Calculations on an O atom (bonded to 3 In; 3.80 Å from the defect) at an O vacancy holding one H (charge +1; as H on metal; the missing O was bonded to 2 In and 1 Zn; nearest metals In at 2.0 Å, In at 2.1 Å, Zn at 2.2 Å, Zn at 3.1 Å and Ga at 3.2 Å) in low-density non-crystalline InGaZnO4 (mass density 5.24 g/cm³) with HSE06 on r2SCAN geometries (remark: such values missed their lab check; a learned potential made the glass) yield a ¹⁷O NMR quadrupolar coupling parameter C_Q of 2.04 MHz.